Simulation summary

compound	case	method	remark	result
O-precovered Ru(0001) (0.25 ML, hcp sites, 2×2)	surface O atom (bonded to 3 Ru, and to Mo of the adsorbate; level with the adsorbate-free surface's top heavy atom) beside intact adsorbed MoOCl4, coverage 0.99 per nm²	r²SCAN ΔSCF on r²SCAN+rVV10 geometries	its lab check passed, but had no case like this; at best metastable, as a reacted form is lower	binding energy of the O 1s photoemission line (zero at the Fermi level, calibrated using one measured line) 530.88 eV
(-111)-oriented monoclinic HfO<sub>2</sub> after surface hydroxylation (2.3 × 10¹⁴ terminal and 2.3 × 10¹⁴ bridging OH groups/cm²)	surface O atom (bonded to 2 Hf, and to Hf of the adsorbate; 0.7 Å below the adsorbate-free surface's top heavy atom) beside the adsorbed product of the step O-H* + O-Hf(C5H5)(NMe2)2* → (O)2Hf(C5H5)(NMe2)* + HNMe2 (earlier: HfCp(NMe2)3 binds at O-H and loses NMe2 as HNMe2), coverage 0.76 per nm²	r²SCAN ΔSCF on r²SCAN+rVV10 geometries	its lab check passed, but had no case like this; the product may have lower forms	O 1s XPS binding energy referred to the vacuum level of the surface before adsorption and calibrated to a single measured peak 534.79 eV; ΔE<sub>B</sub>(O 1s) relative to the substrate line -0.42 eV; O 1s BE shift from the substrate line (initial-state part only) -0.51 eV; final-state term of ΔE<sub>B</sub>(O 1s) relative to the substrate peak 0.09 eV
surface-hydroxylated (0001) α-Al<sub>2</sub>O<sub>3</sub> (areal density of bridging OH = 15.3 nm⁻²)	surface O atom (bonded to 2 Al, and to Si of the adsorbate; accepting an H bond from O; 0.2 Å above the adsorbate-free surface's top heavy atom) beside the adsorbed product of the step O-H* + Si(nPr)Cl3 → O-Si(nPr)Cl2* + HCl, coverage 0.73 per nm²	PBEsol ΔSCF on r²SCAN+rVV10 geometries	its lab check passed, but had no case like this; the product may have lower forms	O 1s XPS binding energy referred to the vacuum level of the surface before adsorption and calibrated to a single measured peak 535.29 eV; ΔE<sub>B</sub>(O 1s) relative to the substrate line 0.95 eV
(101) surface of α-cristobalite SiO<sub>2</sub> with a single-silanol density of 4.9 nm⁻²	surface O atom (bonded to Si, and to S of the adsorbate; 1.2 Å below the adsorbate-free surface's top heavy atom) beside adsorbed atomic S, coverage 0.61 per nm²	r²SCAN ΔSCF on r²SCAN+rVV10 geometries	its lab check passed, but had no case like this; at best metastable, as a reacted form is lower; a bond of the surface opens	O 1s XPS binding energy referred to the vacuum level of the surface before adsorption and calibrated to a single measured peak 538.10 eV; ΔE<sub>B</sub>(O 1s) relative to the substrate line 0.13 eV; O 1s BE shift from the substrate line (initial-state part only) 0.50 eV; final-state term of ΔE<sub>B</sub>(O 1s) relative to the substrate peak -0.37 eV
clean (010) face of orthorhombic NiSi (Pnma, shortest axis b)	O atom (bonded to H and O) of intact adsorbed H2O2, coverage 0.89 per nm²	RPBE ΔSCF on r²SCAN+rVV10 geometries	its lab check passed, but had no case like this; the thin slab distorts; the surface is metastable, as it has a lower form; at best metastable, as a reacted form is lower	binding energy of the O 1s photoemission line (zero at the Fermi level, calibrated using one measured line) 531.65 eV
orthorhombic Hf0.5Zr0.5O2 between W(001) electrodes with 6.0 more O per nm²	O atom (bonded to 2 Hf at 2.03 to 2.12 Å and 1 Zr at 2.21 Å; 4.6 Å into the orthorhombic Hf0.5Zr0.5O2 from the electrode's outer plane that the polarization points towards) in a stack	r²SCAN ΔSCF	atoms' shifts narrowly missed their lab check; one small model of the interface; the stack has a lower, rebuilt form; the oxide's binding energies are probably too high	oxygen 1s photoelectron binding energy E<sub>b</sub> below the Fermi level, calibrated to one experimental reference line 530.43 eV
amorphous HfO2 between W(110) electrodes	O atom (bonded to 2 Hf at 2.15 to 2.26 Å and 3 W at 2.20 to 2.58 Å; 1.6 Å into the amorphous HfO2 from the electrode's outer plane) in a stack	r²SCAN ΔSCF	atoms' shifts narrowly missed their lab check; one small model of the interface; the stack has a lower, rebuilt form; the oxide's binding energies are probably too high	oxygen 1s photoelectron binding energy E<sub>b</sub> below the Fermi level, calibrated to one experimental reference line 531.30 eV
Mo(110), with half a layer of O in threefold hollows (2×1)	O atom (bonded to H and C; donating an H bond to O) of intact adsorbed CF3COOH, coverage 0.89 per nm²	RPBE ΔSCF on r²SCAN+rVV10 geometries	its lab check passed, but had no case like this; at best metastable, as a reacted form is lower	binding energy of the O 1s photoemission line (zero at the Fermi level, calibrated using one measured line) 533.05 eV
bare monoclinic-phase ZrO<sub>2</sub> (-111) substrate	surface O atom (bonded to H and 2 Zr; 0.1 Å above the adsorbate-free surface's top heavy atom) beside reacted acetylacetone (enol) (split into C5H7O2 (on Zr) and H (on O)), coverage 0.75 per nm²	HSE06 ΔSCF on r²SCAN+rVV10 geometries	its lab check passed, but had no case like this; other products may be lower	O 1s XPS binding energy referred to the vacuum level of the surface before adsorption and calibrated to a single measured peak 536.66 eV; ΔE<sub>B</sub>(O 1s) relative to the substrate line 1.48 eV
clean TiN(100)	O atom (bonded to C, and to Ti of the surface) of intact adsorbed acetic acid, coverage 0.86 per nm²	PBEsol ΔSCF on r²SCAN+rVV10 geometries	its lab check passed, but had no case like this	binding energy of the O 1s photoemission line (zero at the Fermi level, calibrated using one measured line) 532.65 eV
bare non-crystalline InGaZnO<sub>4</sub>	O atom (bonded to H and O, and to Zn of the surface; donating an H bond to O) of intact adsorbed H2O2, coverage 0.86 per nm²	r²SCAN ΔSCF on r²SCAN+rVV10 geometries	its lab check passed, but had no case like this; one small patch, and a learned potential made the glass; at best metastable, as a reacted form is lower; less sure, as electrons probably drifted into a level that the hole pulls down	O 1s XPS binding energy referred to the vacuum level of the surface before adsorption and calibrated to a single measured peak 539.50 eV; ΔE<sub>B</sub>(O 1s) relative to the substrate line 3.46 eV; final-state term of ΔE<sub>B</sub>(O 1s) relative to the substrate peak 1.24 eV
pristine wurtzite ZnO(10-10)	surface O atom (bonded to 2 Zn, and to Hf of the adsorbate; 0.6 Å above the adsorbate-free surface's top heavy atom) beside the adsorbed product of the step Hf(NEtMe)4 → Hf(NEtMe)3* + NEtMe*, coverage 0.75 per nm²	HSE06 ΔSCF on r²SCAN+rVV10 geometries	its lab check passed, but had no case like this; the product may have lower forms	O 1s XPS binding energy referred to the vacuum level of the surface before adsorption and calibrated to a single measured peak 535.42 eV; ΔE<sub>B</sub>(O 1s) relative to the substrate line 0.05 eV